With r2SCAN+rVV10, we obtain for polar o-phase HfO<sub>2</sub> (Pca21, No. 29) with Se at an anion-site fraction of 3.12% (stress: 0, cell: Hf<sub>32</sub>O<sub>62</sub>Se<sub>2</sub>, polarization switching: homogeneous, path: via tetragonal) (remark: the tetragonal structure is distorted) an average relative displacement of anions and cations on polarization reversal of 0.669 Å and a mean effective charge of an anion over its switching displacement of -1.94 e.